With r2SCAN, we obtain for an Au dopant on a Zr site in monoclinic zirconium dioxide (defect charge of -3) (remark: such values missed their lab check, which had only other elements) an initial-state Zr 3d binding-energy shift from the perfect crystal (one atom 4.0 Å from the defect's centre) of -0.67 eV.
Calculations on the complex formed by a missing Hf atom and a Ta dopant on a Hf site in ordered Hf₀.₅Zr₀.₅O₂ [Pc] (-1 charge state, polar o-phase, Hf and Zr ordered on alternate (001) planes) with r2SCAN (remark: such values missed their lab check, which had only other elements) yield an initial-state Zr 3d binding-energy shift from the perfect crystal (one atom 3.2 Å from the defect's centre) of -0.29 eV and an initial-state Zr 3d binding-energy shift from the perfect crystal (one atom 4.9 Å from the defect's centre) of -0.42 eV.